Within HSE06-D3(BJ)//r²SCAN+rVV10, the reaction La(C2H5)3* → La vacancy + La(C2H5)3(g) at a top La atom (originally bonded to 9 F) on LaF₃(0001) (surface unit cell of 1.33 nm²) (remark: not checked against measurements) is found to have a desorption energy of the etching product of 3.94 eV.
Within r²SCAN-D4//ωB97X-D3(BJ), gaseous NiClBr⁺ (quartet, cation of: bromochloronickel) (remark: the doublet is spin-contaminated, so the true gap may differ much; a ground state's spin is unsure) is found to have an electronic energy of the doublet relative to the quartet of 0.37 eV.
a neutral Cl atom interacting with a neutral I atom in vacuum (lowest state found, E_int/Vnn, with Vnn the nuclear repulsion energy) was studied in scalar-relativistic r²SCAN (remark: not checked against measurements), where its interatomic screening function at 1.2 Å separation equals 0.00697, its interatomic screening function at 1.3 Å separation equals 0.00497, its interatomic screening function at 1.4 Å separation equals 0.00343, its interatomic screening function at 1.5 Å separation equals 0.00227, its interatomic screening function at 1.6 Å separation equals 0.00142 and its interatomic screening function at 1.8 Å separation equals 0.000355.
Within ωB97M-V//ωB97X-D3(BJ), the gas-phase ligand-exchange reaction RhCl(CO)₂ + AlH₃ → RhH(CO)₂ + AlH₂Cl (remark: not checked against measurements) is found to have a TS enthalpy at 298 K relative to separated reactants (singlet pathway, step 2 of 2) of -206.5 kJ/mol.
Ti(CH3CH(CH3)OH)(CH3CH(CH3)O)3(NH2) adsorbed on N/Ti-terminated TiN(100) was studied in RPBE//rev-vdW-DF2 (remark: the same calculation in rev-vdW-DF2 missed its lab check), where its formation energy w.r.t. Ti(s) + CH₄(g) + H₂O(g) + NH₃(g) + H₂(g) equals 6.70 eV.
An O atom (bonded to 1 Ga and 2 Zn; 2.89 Å from the defect) at an O vacancy holding one H (charge +1; as H on metal; the missing O was bonded to 2 Ga and 1 Zn; nearest metals Ga at 1.8 Å, Zn at 1.9 Å, Zn at 2.5 Å, Ga at 3.2 Å and Zn at 3.6 Å) in amorphous Ga-Zn mixed oxide with a molar Ga-to-Zn ratio of 1:2 was studied in LAK on r²SCAN geometries (remark: such values missed their lab check; a learned potential made the glass; includes a lasting rearrangement of the glass), where its ¹⁷O quadrupolar coupling constant C_Q equals 4.76 MHz.
Within RPBE on rescaled r²SCAN geometries, a neutral Si-site vacancy in orthorhombic ZrSi₂ [Cmcm] (lowest-energy V_Si site, Δμ_Si = 0 relative to the elemental phase) (remark: not checked against measurements) is found to have a defect formation energy of 0.91 eV.
The etch step *NbF + *F → NbF2(g) (the Nb is an adatom, and takes F from the terrace) on Nb(110) with 0.8 F per nm² on its terrace (1.23 nm² cell) was studied in rev-vdW-DF2//r²SCAN+rVV10 (remark: not checked against measurements; a higher saddle may lie on the way), where its energy barrier equals 0.39 eV and its transition-state energy relative to the adsorbed products equals 0.81 eV.
Within r²SCAN + T-matrix and Boltzmann transport, Al on Ge's site in rutile GeO2 [P42/mnm] (charge -1, no free-carrier scattering, 1e20 defects/cm³) (remark: this method missed its lab check on dopants that give free carriers; the defect's scattering is probably a little low) is found to have a 300 K lattice thermal conductivity k⊥c of 42.0 W/mK and a κph(300 K) along c of 65.2 W/mK.
H2 adsorbed on Rh(111) precovered with 4.0 Cl per nm² (1.01 nm² cell) was studied in rev-vdW-DF2 (remark: this method missed its lab check on clean surfaces), where its ΔE_ads (negative for stable adsorption) equals -0.34 eV.
gaseous IrBr2⁺ (quintet, cation of: iridium dibromide) was studied in ωB97X-D3(BJ) (remark: a ground state's spin is unsure), where its harmonic frequency ω_1 (of 3 modes, lowest first) equals 30 cm-1, its harmonic frequency ω_2 (of 3 modes, lowest first) equals 288 cm-1 and its harmonic frequency ω_3 (of 3 modes, lowest first) equals 348 cm-1.
the reactant complex for gas-phase oxidative addition of CH₃CH₂I to Rh(CH₂CHCH₂)(CO) to give Rh(CH₂CHCH₂)(C₂H₅)I(CO) (S = 0) was studied in r²SCAN-D4//ωB97X-D3(BJ) (remark: not checked against measurements), where its relative enthalpy at 298 K (vs. separated reactants) equals -109.5 kJ/mol.
Within r²SCAN-D4//ωB97X-D3(BJ), gaseous PbO2 (name: lead dioxide) (remark: not checked against measurements) is found to have a vertical IP of 10.32 eV, an adiabatic ionization energy (AIE) including structural rearrangement of the cation of 7.29 eV, an EA (vertical) of 1.01 eV, an electron affinity E(optimized neutral) − E(optimized anion) of 2.29 eV and a negative-ion vertical detachment energy of 2.87 eV.
Within transition-state theory on r²SCAN+rVV10, the reaction [C6H6N]* + Ru(tmm)(CO)3 → [C6H6N]Ru(tmm)(CO)2* + CO (Ru(tmm)(CO)3 = tricarbonyl(trimethylenemethane)ruthenium) at a full inhibitor layer of aniline (bound by aniline → C6H6N* + H*; 1.4 per nm²) on amorphous SiO₂ after drying, with exposed, strained Si and a free OH coverage of 1.4 per nm² (A = 1.45 nm², P = 10 Pa) (remark: not checked against measurements; an unconfirmed saddle; one patch of a glass that a learned potential made; the slab has a lower form; with estimated vibrations) is found to have a log10 of the site-normalised net rate (s⁻¹) at 150 °C, parallel reactions not considered of -16.1, a log10 of the site-normalised net rate (s⁻¹) at 250 °C, parallel reactions not considered of -13.2 and a log10 of the site-normalised net rate (s⁻¹) at 350 °C, parallel reactions not considered of -11.3.
Within DFT-HSE06, an Y atom occupying a Si lattice site in sinoite (Si₂ON₂) is found to have a closest yttrium–oxygen distance, charge state +3 of 2.06 angstrom, an Y off-site displacement, q = +3 of 2.47 angstrom, a closest yttrium–oxygen distance, charge state 0 of 2.03 angstrom, an Y off-site displacement, q = 0 of 0.86 angstrom, a closest yttrium–oxygen distance, charge state -1 of 2.03 angstrom and an Y off-site displacement, q = -1 of 0.39 angstrom.
A free-standing 0.4 nm thick (111) film of Co [Fm-3m] (2 atomic layers, 300 K, current along [10-1]) was studied in r²SCAN on rescaled PBEsol geometries (remark: not checked against measurements), where its Sharvin conductance per unit width with EF shifted by -0.2 eV equals 5.87 G₀/nm, its Sharvin conductance per unit width with EF shifted by -0.1 eV equals 5.73 G₀/nm, its Sharvin conductance per unit width with EF shifted by +0.1 eV equals 5.31 G₀/nm and its Sharvin conductance per unit width with EF shifted by +0.2 eV equals 5.42 G₀/nm.
A freestanding [100]-oriented nanowire, 0.46 nm in diameter, of cubic NiAl [Pm3̄m] (Al₂Ni₂ per period, 4 atoms in total) was studied in PBEsol on rescaled r²SCAN geometries (remark: not checked against measurements; the relaxation wasn't fully converged), where its E − E_bulk per atom at 0 K equals 1.604 eV atom⁻¹ and its surface excess energy based on nominal area at 0 K equals 2.50 J m-2.
the gas-phase reaction B(NMe2)(OH)2 → B(NMe2)(OH) + OH was studied in r²SCAN-D4//PBE0-D3(BJ) (remark: not checked against measurements), where its bond dissociation enthalpy at 298 K equals 571.0 kJ/mol.
Within PBEsol ΔSCF on r²SCAN geometries, the Zr-O pair (Zr(Hf)–Oᵢ) in m-HfO₂ (charge -2, atom: Hf with 8 O at 2.05 to 2.36 Å, 2.1 Å from the defect) (remark: such values missed their lab check, which had only other elements; the frozen core may make Hf's shifts 10 to 20% too large) is found to have a Hf 4f binding energy shift with respect to the pristine bulk of -0.62 eV.
An ordered monolayer of the carboxylic acid C11H5F17O2 (R-COOH → RCOO* + ½ H2, R = 1H,1H,2H,2H-perfluorodecyl) on pristine (100) facet of Cu (molecular coverage 2.25 nm⁻², 1 per periodic cell) was studied in BEEF-vdW on rev-vdW-DF2 geometries (remark: not checked against measurements), where its reaction energy per molecule relative to the uncoated surface and gas-phase molecules (negative = favorable) equals -1.32 eV and its work function of the unfunctionalized surface equals 4.73 eV.
LiNbO3 [R3c] (LiNbO3-type structure, in tension along [10-10], other stresses relaxed) was studied in HSE06 on r²SCAN geometries (remark: on a coarse k-mesh that may miss the band edges), where its Eg at σ_max(r2SCAN) equals 4.52 eV.
An O atom (bonded to 2 In, 1 Ga and 1 Zn; 2.72 Å from the defect) at an O vacancy holding one H (charge -1; as H on metal; the missing O was bonded to 2 In and 1 Ga; nearest metals In at 1.4 Å, In at 1.8 Å, Ga at 2.3 Å, Zn at 3.4 Å and Zn at 3.4 Å) in amorphous InGaZnO_x (In/Ga/Zn molar ratio 1/3/2) was studied in LAK on r²SCAN geometries (remark: such values missed their lab check; a learned potential made the glass; metals trap two of the electrons, and in HSE06 such forms are almost never as stable as charge +1), where its ¹⁷O quadrupolar coupling constant C_Q equals -2.69 MHz.
Within ωB97M-V//r²SCAN+rVV10, the reaction Si-H* + BCl3 → Si-BCl2* + HCl on H/Si(110) (1 H on each first-layer Si) (1.25 nm² surface unit cell) (remark: not checked against measurements) is found to have an energy of the adsorbed products relative to the separated reactants of 0.65 eV, an energy of the separated products relative to the separated reactants of 0.81 eV and a by-product desorption energy of 0.16 eV.
gaseous SiI (name: iodosilylidyne radical) was studied in binary-encounter-Bethe (BEB) theory on Hartree-Fock orbitals with an ωB97M-V threshold (remark: not checked against measurements), where its maximum total electron-impact ionization cross section equals 9.65 Å² and its electron impact energy at maximum σ_ion equals 50 eV.
Within r²SCAN+rVV10, Pca2₁ ZrO₂ with 6.25% Ce on the cation sites (εxx = εyy = -1% referred to the polar phase's (111) plane, this phase's own lowest-energy orientation, one SQS realization, Zr₃₀Ce₂O₆₄) is found to have a mean Ce charge state from Bader partitioning, positive for electron loss of 2.41 e, a mean Zr charge state from Bader partitioning, positive for electron loss of 2.69 e and a mean O charge state from Bader partitioning, positive for electron loss of -1.34 e.
the elementary step Al(CH₃)₂F* + * → Al(CH₃)F* + CH₃* on Al-terminated RuAl(100) was studied in harmonic transition-state theory on rev-vdW-DF2 (remark: this method missed its lab check on barriers; the saddle has no imaginary mode on a rigid slab), where its log₁₀ of the forward rate constant kf (s⁻¹) at 200 °C equals 5.2, its log₁₀ of the forward rate constant kf (s⁻¹) at 300 °C equals 6.5, its log₁₀ of the forward rate constant kf (s⁻¹) at 400 °C equals 7.4, its log10 of the reverse reaction rate per site in s⁻¹ at unit coverages and 300 °C equals 9.3 and its log10 γ at 300 °C, γ = reaction probability per gas-surface collision equals 0.0.
Within r²SCAN+rVV10//rev-vdW-DF2, NH₃ adlayer on the Si/Ti-terminated Ti₅Si₃(0001) surface (1.44 nm² surface supercell) (remark: not checked against measurements; a forced packing, past saturation; run without spin, with rev-vdW-DF2's change with spin added; the program warned about an electronic state) is found to have a mean adsorption energy (per adsorbate, negative for favorable adsorption) at a surface density of 6.9 nm⁻² of -0.83 eV.
Within LAK ΔSCF on r²SCAN geometries, a Ga atom (neighbours O at 1.81, 1.82, 1.90 and 1.90 Å; nearest metal Ga at 2.98 Å) in low-density a-InGaZnO₄ (ρ = 5.24 g/cm³) (no defects, quench #5) (remark: not checked against measurements; a learned potential made the glass) is found to have a Ga 2p core-level binding energy shift relative to the Ga average in the defect-free film of 0.02 eV.
Within DFT (LDA), P42/nmc-phase HfO₂ whose cation sites are 3.12% Sc and whose anion sites are 1.56% H (cell and ions relaxed to zero stress, single Hf₃₁ScO₆₃H SQS cell) (remark: the same calculation in r2SCAN+rVV10 missed its lab check; functionals disagree widely) is found to have an average clamped static dielectric constant of 54.5, a lowest principal static dielectric constant at constant strain of 18.4, an intermediate principal static dielectric constant (strain-clamped) of 71.8 and a highest principal static relative permittivity at constant strain of 73.4.
CO on Ru(0001) with one hcp-hollow O per four surface Ru atoms in a (2×2) arrangement (intact molecule, surface coverage 0.99 nm^-2) was studied in r²SCAN+rVV10, where its sum of the net atomic Bader charges over the adsorbate equals -0.20 e and its work function shift upon adsorption equals 0.21 eV.
a neutral Ar atom interacting with a neutral As atom in vacuum (lowest-energy state found, with respect to the isolated atoms) was studied in scalar-relativistic r²SCAN (remark: not checked against measurements), where its E_int at R = 3 Å equals 0.208 eV, its E_int at R = 3.25 Å equals 0.085 eV and its E_int at R = 3.5 Å equals 0.029 eV.
the gas-phase reaction Rh(CO)3 → Rh(CO)2 + CO was studied in a collision-limit estimate on CCSD(T)//PBE0-D3(BJ) (remark: not checked against measurements), where its log10 of an upper bound on the high-pressure rate constant in s⁻¹ at 200 °C equals 3.1, its log10 of an upper bound on the high-pressure rate constant in s⁻¹ at 300 °C equals 5.6 and its log10 of an upper bound on the high-pressure rate constant in s⁻¹ at 400 °C equals 7.4.